First-principles data

gaseous Cr(CO)4(NH3), name: amminetetracarbonylchromium | r2SCAN-D4//ωB97X-D3(BJ) (remark: not checked against measurements) | EA (vertical): 1.10 eV | EA_adiab: 1.40 eV | VDE (anion): 1.64 eV